Simulation summary

Compound	Space group	Functional	Remark	Result
PrZn3	Pnma	DFT (PBE)	4f moments left out	total magnetic moment per atom 0.0 μ_B/atom
TiPtPb	F-43m	DFT (r2SCAN)	-	average volume per atom 21 Å^3/atom
RbLaO<sub>2</sub>	R-3m	hybrid DFT (HSE06)	-	calculated minimum direct band gap 4.83 eV
Os7Ir5	R-3	DFT (r2SCAN)	-	density 22.49 g cm⁻³; decomposition energy (negative if stable) 84 meV/atom; cohesive energy of the solid 7.63 eV atom⁻¹; total DOS at the Fermi energy 0.89 per eV per atom